First-principles data

At the DFT-PBEsol level, CeCu2SiGe (I4mm, No. 107) (+1.6% biaxial strain in the (100) plane, other dimensions held) (remark: doubtful) shows an electronic density of states near the Fermi level (within about 0.2 eV) of 1.156 states/eV per atom, a spin polarization ratio near the Fermi energy of 59.13 % and an energy difference ΔE with respect to the unstrained lattice of 7.584 meV atom⁻¹.
According to DFT (LDA), TaMoCuAl5 (P4/mmm, No. 123) has an electronic density of states near the Fermi level (within about 0.2 eV) of 0.429 states/eV per atom.
According to revTPSS, CoCu2Sn (P4/mmm, No. 123) has an electronic density of states near the Fermi level (within about 0.2 eV) of 0.621 states/eV per atom, an average electron speed at the Fermi level of 3.902 10⁵ m/s, a spin polarization ratio near the Fermi energy of 5.82 % and a maximum local spin moment of 0.493 μB.
According to DFT (LDA), KTi2CP (P4mm) (remark: doubtful) has an electronic density of states near the Fermi level (within about 0.2 eV) of 0.321 states/eV per atom.
According to DFT-PBE, FeSb (P6_3/mmc, No. 194) has an electronic density of states near the Fermi level (within about 0.2 eV) of 0.982 states/eV per atom, an average electron speed at the Fermi level of 2.925 10⁵ m/s, a spin polarization ratio near the Fermi energy of -44.96 %, a maximum local spin moment of 1.415 μB, a direction-averaged Drude plasma frequency of 4.715 eV and an in-plane Drude plasma frequency of 5.008 eV.
According to DFT-r2SCAN, HfZr2Ti2N5 (R3m, No. 160) has an electronic density of states near the Fermi level (within about 0.2 eV) of 0.357 states/eV per atom.
According to DFT (LDA), L12 ScAl3 (Pm-3m) (at 4 GPa) has an electronic density of states near the Fermi level (within about 0.2 eV) of 0.321 states/eV per atom and an average electron speed at the Fermi level of 7.250 10⁵ m/s.
At the DFT-PBEsol level, OsPBi (Pmn2_1, No. 31) (remark: doubtful) shows an electronic density of states near the Fermi level (within about 0.2 eV) of 0.146 states/eV per atom.
At the DFT-PBEsol level, rock-salt ZrN (Fm-3m) (-1.6% uniaxial strain along [001]) shows an electronic density of states near the Fermi level (within about 0.2 eV) of 0.328 states/eV per atom and an average electron speed at the Fermi level of 10.21 10⁵ m/s.
According to PW91, ordered MoGe0.5Si1.5 (Amm2, No. 38) (remark: doubtful) has an electronic density of states near the Fermi level (within about 0.2 eV) of 0.098 states/eV per atom.
According to DFT (LDA), a 2D sheet of NbWS2Te2 has an electronic density of states near the Fermi level (within about 0.2 eV) of 0.704 states/eV per atom.
According to DFT-PBEsol, hcp Pd (+1% biaxial strain in the (10-10) plane) has an electronic density of states near the Fermi level (within about 0.2 eV) of 2.290 states/eV per atom, an average electron speed at the Fermi level of 2.567 10⁵ m/s, an energy difference ΔE with respect to the unstrained lattice of 1.704 meV atom⁻¹ and a ⟨σ∥⟩ (tension positive) of 2.273 GPa.
According to RPBE, NbMoN2 (P-3m1) has an electronic density of states near the Fermi level (within about 0.2 eV) of 0.405 states/eV per atom and an average electron speed at the Fermi level of 5.836 10⁵ m/s.
At the DFT-PBE level, In2Ga3PSb4 (R3m) (remark: doubtful: the k-mesh, or the interpolation on it, may be too coarse) shows an electronic density of states near the Fermi level (within about 0.2 eV) of 0.087 states/eV per atom.
According to DFT-r2SCAN, ZrSnS4 (Cmmm, No. 65) has an electronic density of states near the Fermi level (within about 0.2 eV) of 0.044 states/eV per atom.
According to DFT-r2SCAN, WHfS2Te2 (P-6m2) (-3% biaxial strain in the (0001) plane) has an electronic density of states near the Fermi level (within about 0.2 eV) of 0.359 states/eV per atom.
At the DFT-r2SCAN level, LaAgSb2 (P4/nmm, No. 129) (-2.4% biaxial strain in the (100) plane) (remark: doubtful) shows an electronic density of states near the Fermi level (within about 0.2 eV) of 0.235 states/eV per atom and an energy difference ΔE with respect to the unstrained lattice of 11.84 meV atom⁻¹.
At the DFT-r2SCAN level, TaRhRu2 (P4/mmm, No. 123) shows an electronic density of states near the Fermi level (within about 0.2 eV) of 0.904 states/eV per atom and an average electron speed at the Fermi level of 4.932 10⁵ m/s.
According to WC, Ag2AuIn3Sn2 (Pm, No. 6) has an electronic density of states near the Fermi level (within about 0.2 eV) of 0.354 states/eV per atom.
At the SCAN level, Ca2Hg3Ge (R-3m) (+3% uniaxial strain along [11-20]) shows an electronic density of states near the Fermi level (within about 0.2 eV) of 0.441 states/eV per atom.
At the DFT-PBE level, TiNbRuAl (F-43m, No. 216) (at 2.5 GPa) shows an electronic density of states near the Fermi level (within about 0.2 eV) of 1.327 states/eV per atom and an average electron speed at the Fermi level of 2.445 10⁵ m/s.
According to DFT-PBEsol, TiVSi4 (Amm2, No. 38) has an electronic density of states near the Fermi level (within about 0.2 eV) of 0.525 states/eV per atom.
According to DFT-PBEsol, Ni2GeSi (Pmc21) has an electronic density of states near the Fermi level (within about 0.2 eV) of 0.274 states/eV per atom.
According to DFT-PBEsol, Nb5C2N3 (R-3m, No. 166) (+2.4% biaxial strain in the (0001) plane, other dimensions held) has an electronic density of states near the Fermi level (within about 0.2 eV) of 0.456 states/eV per atom, an energy difference ΔE with respect to the unstrained lattice of 26.18 meV atom⁻¹ and a ⟨σ∥⟩ (tension positive) of 15.75 GPa.
According to DFT-PBEsol, NaCl-type YSb has an electronic density of states near the Fermi level (within about 0.2 eV) of 0.150 states/eV per atom, a polycrystalline shear modulus in the Voigt-Reuss-Hill approximation of 37.90 GPa, a Hill Young's modulus EH of 95.30 GPa, an elastic modulus C11 of 162.5 GPa, an elastic modulus C12 of 16.86 GPa and an elastic modulus C44 of 23.69 GPa.
According to DFT-r2SCAN, NbMoO5 (Amm2) has an electronic density of states near the Fermi level (within about 0.2 eV) of 0.143 states/eV per atom, a spin polarization ratio near the Fermi energy of 56.47 % and a maximum local spin moment of 0.832 μB.
At the DFT-r2SCAN level, Ag2Sb2O3Se3 (R3) (at 4 GPa) shows an electronic density of states near the Fermi level (within about 0.2 eV) of 0.080 states/eV per atom.
According to vdW-DF-cx, ZrBr (R-3m) (+2.4% biaxial strain in the (0001) plane, other dimensions held) (remark: doubtful) has an electronic density of states near the Fermi level (within about 0.2 eV) of 0.167 states/eV per atom.
According to DFT (LDA), MoSiC2 (R3m, No. 160) (+2.4% biaxial strain in the (10-10) plane) has an electronic density of states near the Fermi level (within about 0.2 eV) of 0.424 states/eV per atom and an average electron speed at the Fermi level of 2.908 10⁵ m/s.
At the DFT-PBEsol level, Li2TaNbS6 (R-3, No. 148) (-1.5% uniaxial strain along [0001], other dimensions held) shows an electronic density of states near the Fermi level (within about 0.2 eV) of 0.060 states/eV per atom, an energy difference ΔE with respect to the unstrained lattice of 1.880 meV atom⁻¹ and a tension-positive uniaxial stress of -1.983 GPa.
According to DFT (LDA), TiTaSi2 (Pmm2, No. 25) (on the lattice of TiMoSi2) has an electronic density of states near the Fermi level (within about 0.2 eV) of 0.529 states/eV per atom and an average electron speed at the Fermi level of 4.902 10⁵ m/s.
At the DFT-PBE level, SiSn (R3m) shows an electronic density of states near the Fermi level (within about 0.2 eV) of 0.173 states/eV per atom.